Calculations on the initial uptake of HfI4 after the inhibitor trimethoxy(propyl)silane (100 Pa; a full layer wherever it stays) on bare W(110) versus amorphous Si3N4 with 4.3 NH2 and 4.3 NH per nm² (precursor at 10 Pa) with transition-state theory on rev-vdW-DF2//r2SCAN+rVV10 (no better than guessing on published processes) (remark: this method missed its lab check on sticking probabilities; first steps on ideal surfaces, not a film's selectivity; one patch of a glass that a learned potential made; the limits are for a further step that takes 1 s or no time; the slab has a lower form; this approach missed its lab check on selectivity) yield a lower bound on the uptake rate on W(110) relative to that on Si3N4 at 150 °C, as log10 of -7.7 and an orders of magnitude by which uptake on W(110) is faster than on Si3N4 at 150 °C, upper limit of -3.7.